Calculated properties

orthorhombic MnSO₄ [Cmcm, orthorhombic], +4.5% shear strain between [010] and [100] by GGA-PBEsol => magnetic moment per atom 0.8 μB per atom
monoclinic SrZn₂PbTe₄ [P2/m, monoclinic] by WC => ΔE_f -0.6 eV/atom
monoclinic Hf₂Nb₂B₃ [C2/m, monoclinic], +2% biaxial strain in the (001) plane, other dimensions held by r²SCAN => mean density of states in a window of roughly ±0.2 eV centred on E_F 0.414 states/eV per atom, average in-plane stress (tensile positive) 7.323 GPa
tetragonal BaMnNiAs₂ [I-4m2, tetragonal], spins 120° spiral by GGA-PBEsol => magnetic moment per atom 0.0 μB per atom
TiSi2O6 [C2] by r²SCAN => unit-cell edge length a 9.318 angstrom, cell parameter along the b axis 4.913 angstrom, unit cell dimension c 5.636 angstrom, calculated density 2.576 g/cc, average nearest-neighbor distance 1.640 angstrom, conventional unit cell angle β 91.03 deg
tetragonal SnSi₂ [I4/mmm, tetragonal] by GGA-PBEsol => calculated density 5.138 g/cc, average nearest-neighbor distance 2.670 angstrom, unit-cell edge length a 3.334 angstrom, unit cell dimension c 10.17 angstrom, minimum nearest-neighbour distance for Sn 2.980 angstrom
orthorhombic ordered Cd₀.₆Zn₀.₄Se₀.₈Te₀.₂ [Imm2, orthorhombic] by Stillinger-Weber (force field) => bulk modulus K 59 GPa
tetragonal W₂CoPt₄Cu [P4/mmm, tetragonal] by SevenNet-0 (machine-learned potential) => ΔE_f -0.2 eV/atom
cubic Mn₂Co₂₁B₆ [Fm-3m, cubic], -0.75% biaxial strain in the (001) plane by GGA-PBEsol => magnetic moment per atom 0.8 μB per atom
cubic perovskite BaVO₃, +3% uniaxial strain along [111] by LDA (remark: doubtful) => largest local magnetic moment (spin contribution) 0.000 μ_B
orthorhombic SrPd₂In [Pmma, orthorhombic], +2% biaxial strain in the (001) plane by rMS-RPBEl => mean density of states in a window of roughly ±0.2 eV centred on E_F 0.410 states/eV per atom
tetragonal Au₂CdGeS₄ [I-42m, tetragonal] by GGA-PBEsol (remark: without LO-TO splitting) => ω_max(Γ) 346 cm-1
orthorhombic Pd₃Al [Cmmm, orthorhombic] by LDA => mean density of states in a window of roughly ±0.2 eV centred on E_F 0.515 states/eV per atom
monoclinic Sn₄P₅ [C2/m, monoclinic] by HSE (remark: doubtful: it includes the strain energy of another functional's geometry) => ΔE_f 0.2 eV/atom
orthorhombic Sc₂Ni₂Ge₃ [Cmcm, orthorhombic] by HSEsol => calculated bandgap energy 0.0 eV
tetragonal LiAg₂TaSe₄ [I-4, tetragonal] by GGA-PBEsol => cell volume per atom 25 A^3/atom